Q: What does r²SCAN give for AuIr₃Ca₂Ge₄ (P4̄m2)?
A: The lattice constant a is 4.240 Å and the lattice constant c is 10.29 Å.

Task: estimate the DD-RSH-CAM result for Si substituting for P (SiP) in β-SrGeP₂O₈ (1 out of 8).
Answer: calculated gap between filled and empty levels 5.744 eV, net spin moment of the cell 1 μB and largest spin moment on one atom 0.773 μB

Task: estimate the r²SCAN+rVV10 result for Mn substituting for Cu (MnCu) (site 1 of 2) in Cu₃NiO₆ (Cmmm) (1 out of 9).
Answer: density of states within about 0.4 eV of the Fermi level 0.292 states/eV per atom, spin polarisation near the Fermi level -21.69 % and net spin moment of the cell 14.95 μB

Task: estimate the GGA-PBEsol result for La substituting for Ba (LaBa) in InOsBa₂O₆ (Fm3̄m) (1 out of 8) (remark: not the ground state; doubtful: two programs disagree under PBEsol).
Answer: substitution energy -0.98 eV

Task: estimate the BLYP result for RhIrBaP₂ (I4̄m2) (remark: doubtful: it includes the strain energy of another functional's geometry).
Answer: formation energy -0.85 eV per atom

Task: estimate the r²SCAN+SOC result for the (101) surface of LaSc5Zn4 (P4/mmm) (6.5 Å film).
Answer: density of states within about 0.2 eV of the Fermi level 1.087 states/eV per atom

Q: What does r²SCAN give for Au substituting for Cu (AuCu) in delafossite copper indium oxide (1 out of 7)?
A: The lattice constant a is 3.310 Å, the lattice constant c is 17.56 Å, the mean distance from the doped site to its 2 nearest neighbours is 2.008 Å and the change in volume per atom is 0.946 %.

Q: What does r²SCAN give for Ag₅Pt(101̄0) surface (P6̄2m) (4.3 Å thin film)?
A: The mean distance to the nearest neighbour is 2.767 Å, the distance between the film's outermost nuclei is 2.751 Å and the shortest distance between two atoms is 2.732 Å.

Q: What does r²SCAN give for Ti substituting for Ga in Heusler Co2MnGa (Fm-3m) (1 in 8) (remark: doubtful)?
A: The substitution energy is -0.57 eV.

Task: estimate the r²SCAN result for the (100) surface of TiAl5 (C2/m) (11.7 Å film).
Answer: calculated band gap 0.00 eV

Q: What does GGA-PBEsol give for InHgPS (Cm) (remark: doubtful: the gap is so narrow that the bands may be crossed or inverted)?
A: The calculated band gap is 0.06 eV.

Q: What does GGA-PBEsol give for SnGe (C2/m)?
A: The density of states within about 0.4 eV of the Fermi level is 0.072 states/eV per atom.

Q: What does r²SCAN+rVV10 give for F substituting for O (site 7 of 8) in Ca2Ru3O8 (P1) (1 in 16) (remark: doubtful: it includes the strain energy of another functional's geometry)?
A: The substitution energy is -0.95 eV.

Q: What does HSE06 give for GaSrSi(112̄0) surface (P6̄m2) (10.4 Å thin film)?
A: The density of states within about 0.2 eV of the Fermi level is 0.323 states/eV per atom.

Task: estimate the HSE06 result for Mo₂NbTa₃(110) surface (P4/mmm) (9.1 Å thin film).
Answer: calculated band gap 0.00 eV

Task: estimate the HSE06 result for Pd₆Sb₂P(101̄0) surface (P6̄2m) (6.0 Å thin film) (remark: doubtful: it includes the strain energy of another functional's geometry).
Answer: surface energy 0.80 J/m²

Task: estimate the r²SCAN result for ZnAu₂MgBa(100) surface (I4̄m2) (8.7 Å thin film).
Answer: work function 3.29 eV

Task: estimate the HSE06 result for SnTiSr₂O₆ (Fm3̄m).
Answer: calculated band gap 4.88 eV

Q: What does PET-OMat-S (machine-learned potential) give for ZnCo₂Sc₂ (Immm)?
A: The lowest optical phonon at the zone centre (negative if imaginary) is 130.9 cm⁻¹.

Task: estimate the GGA-PBEsol result for NbTaAlLaO₈ (P2).
Answer: volume 12.0 Å³ per atom

Task: estimate the r²SCAN result for a neutral N vacancy (VN) in Zr₂MgN (R3m) (supercell size: 28 atoms).
Answer: mean outward shift of the defect site's first shell of neighbours 0.031 Å and largest shift of a host atom 0.043 Å

Task: estimate the r²SCAN result for a neutral Pd vacancy (VPd) (site 3 of 5) in AuPd₁₄Zr (P4/mmm) (supercell size: 32 atoms).
Answer: density of states within about 0.4 eV of the Fermi level 1.169 states/eV per atom

Q: What does GGA-PBEsol give for Mn₅Nb₄Zr(101) surface (P4/mmm) (11.9 Å thin film)?
A: The mean distance to the nearest neighbour is 2.570 Å, the distance between the film's outermost nuclei is 11.63 Å and the shortest distance between two atoms is 2.376 Å.

Q: What does r²SCAN give for PdNi₃Ti₄Hf₄ (Pm)?
A: The density of states within about 0.4 eV of the Fermi level is 0.849 states/eV per atom and the energy of mixing from HfTiNi and HfTiPd in the Pnma structure is 3.481 meV/atom.